Simulation summary

Formula & System & Functional & Remark & Result \\
\hline
TiN(111)–orthorhombic Hf$_{0.5}$Zr$_{0.5}$O$_2$–TiN(111) sandwich structure with its oxygen content raised by 5.6 atoms/nm² & O atom (bonded to 3 Ti at 2.10 to 2.40 Å and 2 Zr at 2.17 to 2.32 Å; 2.9 Å from the defect's centre; 1.5 Å outside the electrode's outer plane that the polarization points away from) at F on O's site (1.3 Å outside the electrode's outer plane that the polarization points away from) in a stack & LAK ΔSCF on r2SCAN geometries & atoms' shifts narrowly missed their lab check; one small model of the interface; the oxide has a head-to-head domain wall; the oxide's binding energies are probably too high & O 1s XPS peak position in binding energy (E$_F$ = 0, calibrated to one measured peak) 531.43 eV \\
O-covered Ir(111) (0.25 ML, fcc sites, 2×2) & surface O atom (bonded to 2 Ir, and to Ta of the adsorbate; 0.5 Å above the adsorbate-free surface's top heavy atom) beside reacted Ta(NMe2)5 (split into C10H28N5Ta (on Ir and O) and 2 × H (on Ir)), adsorbate coverage of 0.98 per nm² & r2SCAN ΔSCF on r2SCAN+rVV10 geometries & its lab check passed, but had no case like this; other products may be lower & BE(O 1s) relative to the Fermi edge with single-line experimental calibration 529.65 eV \\
hydroxylated α-Al$_2$O$_3$(0001) surface with 15.3 bridging OH groups per nm² & surface O atom (bonded to H and 2 Al, and to Al of the adsorbate; level with the adsorbate-free surface's top heavy atom; one of 2 alike) beside the adsorbed product of the step O-H* + AlMe2Cl → O-AlMeCl* + CH4, adsorbate coverage of 0.73 per nm² & HSE06 ΔSCF on r2SCAN+rVV10 geometries & its lab check passed, but had no case like this; the product may have lower forms & E$_B$(O 1s) (adsorbate-free surface E$_{vac}$ = 0, calibrated to one experimental line) 536.38 eV; E$_B$(O 1s) − E$_B$(substrate O 1s) 2.23 eV \\
α-cristobalite SiO2(101) with 4.9 single silanols per nm² & surface O atom (bonded to Si, and to Si of the adsorbate; level with the adsorbate-free surface's top heavy atom) beside the adsorbed product of the step O-H* + SiH2(NEt2)2 → O-SiH2(NEt2)* + HNEt2, coverage 0.61 per nm² & PBEsol ΔSCF on r2SCAN+rVV10 geometries & its lab check passed, but had no case like this; the product may have lower forms & E$_B$(O 1s) (adsorbate-free surface E$_{vac}$ = 0, calibrated to one experimental line) 537.95 eV; E$_B$(O 1s) − E$_B$(substrate O 1s) 0.00 eV \\
amorphous InGaZnO$_4$ with 6.9 OH groups/nm² & surface O atom (bonded to H and 2 Zn, and to Ga of the adsorbate; donating an H bond to Cl; 0.8 Å below the adsorbate-free surface's top heavy atom) beside reacted GaCl3 (split into Cl2Ga (on O) and Cl (on Zn)), adsorbate coverage of 0.86 per nm² & r2SCAN ΔSCF on r2SCAN+rVV10 geometries & its lab check passed, but had no case like this; one small patch, and a learned potential made the glass; the surface is metastable, as it has a lower form; other products may be lower & E$_B$(O 1s) (adsorbate-free surface E$_{vac}$ = 0, calibrated to one experimental line) 537.17 eV; E$_B$(O 1s) − E$_B$(substrate O 1s) 2.62 eV; O 1s initial-state shift vs. the substrate line 1.75 eV; final-state (screening) contribution to the O 1s binding energy shift from the substrate line 0.87 eV \\
hydroxylated MgO(111) (13.1 bridging OH/nm²) & surface O atom (bonded to 3 Mg, and to Mg of the adsorbate; level with the adsorbate-free surface's top heavy atom) beside the adsorbed product of the step O-H* + MgCp2 → O-Mg(C5H5)* + CpH, adsorbate coverage of 1.09 per nm² & PBEsol ΔSCF on r2SCAN+rVV10 geometries & its lab check passed, but had no case like this; the product may have lower forms & E$_B$(O 1s) (adsorbate-free surface E$_{vac}$ = 0, calibrated to one experimental line) 531.42 eV; E$_B$(O 1s) − E$_B$(substrate O 1s) -0.95 eV \\
amorphous HfO$_2$ with 6.7 OH groups/nm² & O atom (bonded to C, and to Hf of the surface) of intact adsorbed HCOOH, adsorbate coverage of 0.84 per nm² & r2SCAN ΔSCF on r2SCAN+rVV10 geometries & its lab check passed, but had no case like this; one small patch, and a learned potential made the glass; at best metastable, as a reacted form is lower; less sure, as electrons probably drifted into a level that the hole pulls down & E$_B$(O 1s) (adsorbate-free surface E$_{vac}$ = 0, calibrated to one experimental line) 537.60 eV; E$_B$(O 1s) − E$_B$(substrate O 1s) 3.25 eV; final-state (screening) contribution to the O 1s binding energy shift from the substrate line 1.39 eV \\
pristine Cu(111) & O atom (in ClMoO2; bonded to Mo, and to Cu of the surface; one of 2 alike) of the adsorbed product of the step MoO2Cl2 → MoO2Cl* + Cl*, adsorbate coverage of 1.14 per nm² & r2SCAN ΔSCF on r2SCAN+rVV10 geometries & its lab check passed, but had no case like this; the product may have lower forms & BE(O 1s) relative to the Fermi edge with single-line experimental calibration 530.05 eV \\
(0001) surface of ruthenium with every fcc hollow occupied by one hydrogen atom & O atom (in CH3O; bonded to C, and to 3 Ru of the surface) of reacted HCHO (turned into CH3O (with H from the slab, on Ru)), adsorbate coverage of 0.99 per nm² & PBEsol ΔSCF on r2SCAN+rVV10 geometries & other products may be lower & BE(O 1s) relative to the Fermi edge with single-line experimental calibration 531.66 eV \\
pristine RuAl (110) facet & O atom (bonded to C; one of 3 alike) of intact adsorbed Mo(CO)6, adsorbate coverage of 1.00 per nm² & r2SCAN ΔSCF on r2SCAN+rVV10 geometries & its lab check passed, but had no case like this; at best metastable, as a reacted form is lower; a charge-transfer final state, so the main line may lie higher & BE(O 1s) relative to the Fermi edge with single-line experimental calibration 532.52 eV \\
hydroxylated β-Ga$_2$O$_3$(010) surface with 5.8 terminal and 5.8 bridging OH groups per nm² & O atom (in ClMoO2; bonded to Mo, and to Ga of the surface; accepting an H bond from O) of the adsorbed product of the step O-H* + MoO2Cl2 → O-MoO2Cl* + HCl, adsorbate coverage of 0.73 per nm² & r2SCAN ΔSCF on r2SCAN+rVV10 geometries & its lab check passed, but had no case like this; the product may have lower forms & E$_B$(O 1s) (adsorbate-free surface E$_{vac}$ = 0, calibrated to one experimental line) 536.21 eV; E$_B$(O 1s) − E$_B$(substrate O 1s) 0.47 eV; O 1s initial-state shift vs. the substrate line 1.01 eV; final-state (screening) contribution to the O 1s binding energy shift from the substrate line -0.54 eV \\
(2×1)-reconstructed Si(100) surface with each dimer atom capped by one H & O atom (in C5H3F6O2; bonded to C, and to Si of the surface; accepting an H bond from O) of reacted hexafluoroacetylacetone (enol) (turned into C5H3F6O2 (with H from the slab, on Si)), adsorbate coverage of 0.85 per nm² & HSE06 ΔSCF on r2SCAN+rVV10 geometries & its lab check passed, but had no case like this; other products may be lower & E$_B$(O 1s) (adsorbate-free surface E$_{vac}$ = 0, calibrated to one experimental line) 537.02 eV \\
bare AlN(10-10) & O atom (bonded to H and C, and to Al of the surface) of intact adsorbed acetylacetone (enol), coverage 1.08 per nm² & HSE06 ΔSCF on r2SCAN+rVV10 geometries & its lab check passed, but had no case like this; at best metastable, as a reacted form is lower & E$_B$(O 1s) (adsorbate-free surface E$_{vac}$ = 0, calibrated to one experimental line) 538.88 eV \\
4H-SiC(0001), with one OH on each top Si atom & surface O atom (bonded to H and Si, and to B of the adsorbate; donating an H bond to O; level with the adsorbate-free surface's top heavy atom) beside intact adsorbed BF3, coverage 1.02 per nm² & PBEsol ΔSCF on r2SCAN+rVV10 geometries & its lab check passed, but had no case like this; an idealized termination & E$_B$(O 1s) (adsorbate-free surface E$_{vac}$ = 0, calibrated to one experimental line) 537.82 eV \\
bare w-ZnO(10$\bar{1}$0) & surface O atom (bonded to 3 Zn, and to Hf of the adsorbate; level with the adsorbate-free surface's top heavy atom) beside the adsorbed product of the step Hf(NEtMe)4 → Hf(NEtMe)3* + NEtMe*, adsorbate coverage of 0.75 per nm² & HSE06 ΔSCF on r2SCAN+rVV10 geometries & its lab check passed, but had no case like this; the product may have lower forms & E$_B$(O 1s) (adsorbate-free surface E$_{vac}$ = 0, calibrated to one experimental line) 535.19 eV; E$_B$(O 1s) − E$_B$(substrate O 1s) -0.18 eV \\
pristine TiN (100) facet & O atom (bonded to H and O, and to Ti of the surface) of intact adsorbed H2O2, adsorbate coverage of 0.86 per nm² & PBEsol ΔSCF on r2SCAN+rVV10 geometries & its lab check passed, but had no case like this; at best metastable, as a reacted form is lower & BE(O 1s) relative to the Fermi edge with single-line experimental calibration 533.49 eV \\
TiN(001)/monoclinic HfO$_2$(010)/TiN(001) capacitor & O atom (bonded to 2 Hf at 1.99 to 2.01 Å and 1 Ti at 2.36 Å; 2.0 Å from the defect's centre; 2.3 Å into the monoclinic HfO2(010) from the electrode's outer plane) at an O vacancy (4.2 Å into the monoclinic HfO2(010) from the electrode's outer plane) in a stack & LAK ΔSCF on r2SCAN geometries & atoms' shifts narrowly missed their lab check; one small model of the interface; the stack has a lower, rebuilt form; atoms move off their sites; the oxide's binding energies are probably too high & O 1s XPS peak position in binding energy (E$_F$ = 0, calibrated to one measured peak) 531.08 eV \\
monoclinic HfO2(010) between W(110) electrodes & O atom (bonded to 2 W at 2.08 to 2.29 Å and 2 Hf at 2.08 to 2.32 Å; 1.7 Å into the monoclinic HfO2(010) from the electrode's outer plane) in a stack & r2SCAN ΔSCF & atoms' shifts narrowly missed their lab check; one small model of the interface; the oxide's binding energies are probably too high & O 1s XPS peak position in binding energy (E$_F$ = 0, calibrated to one measured peak) 530.60 eV \\
bare tetragonal SrTiO3(001), SrO-ended & surface O atom (bonded to Ti and 4 Sr; level with the surface's top heavy atom; one of 8 alike) & PBEsol ΔSCF on r2SCAN+rVV10 geometries & its lab check passed, but had no case like this; the real surface's full reconstruction is left out & O 1s core-electron binding energy (CEBE) relative to vacuum after calibration to a single measured line 531.88 eV; E$_B$(O 1s) − E$_B$(substrate O 1s) 0.13 eV \\
hydroxylated m-ZrO$_2$($\bar{1}$11) slab with 4.5 bridge-bonded OH per nm² of surface & surface O atom (bonded to Zr, and to Zr of the adsorbate; 0.3 Å above the adsorbate-free surface's top heavy atom) beside the adsorbed product of the step (O)2Zr(C5H5)(NMe2)* + H2O → (O)2Zr(C5H5)(OH)* + HNMe2 (earlier: ZrCp(NMe2)3 binds at O-H and loses NMe2 as HNMe2, then the grafted group loses NMe2 as HNMe2 to another O-H), adsorbate coverage of 0.75 per nm² & r2SCAN ΔSCF on r2SCAN+rVV10 geometries & its lab check passed, but had no case like this; the product may have lower forms & E$_B$(O 1s) (adsorbate-free surface E$_{vac}$ = 0, calibrated to one experimental line) 534.00 eV; E$_B$(O 1s) − E$_B$(substrate O 1s) -0.67 eV; O 1s initial-state shift vs. the substrate line -0.61 eV; final-state (screening) contribution to the O 1s binding energy shift from the substrate line -0.06 eV \\
non-crystalline La$_2$O$_3$ layer over a non-crystalline HfO$_2$ underlayer & mean line of the regular O atoms inside the amorphous La2O3 in a stack & PBEsol ΔSCF on HSE06 geometries & one small model of the interface & XPS binding energy of O 1s from the valence-band edge of amorphous La$_2$O$_3$, with single-line calibration to experiment 527.84 eV \\
pristine NiAl (110) facet & O atom (bonded to H and C, and to Al of the surface; donating an H bond to O) of intact adsorbed hexafluoroacetylacetone (enol), adsorbate coverage of 1.08 per nm² & PBEsol ΔSCF on r2SCAN+rVV10 geometries & its lab check passed, but had no case like this & BE(O 1s) relative to the Fermi edge with single-line experimental calibration 533.22 eV \\
pristine Rh(111) & O atom (in C2CoNO3; bonded to C; one of 2 alike) of reacted Co(CO)3(NO) (split into C2CoNO3 (on Rh) and CO (on Rh)), adsorbate coverage of 1.01 per nm² & PBEsol ΔSCF on r2SCAN+rVV10 geometries & its lab check passed, but had no case like this; other products may be lower & BE(O 1s) relative to the Fermi edge with single-line experimental calibration 531.17 eV \\